First-principles data

compound; space group; system; method; surface energy [J/m2]
Y7Rh2Te2; Imm2; (001) surface; r2SCAN; 0.9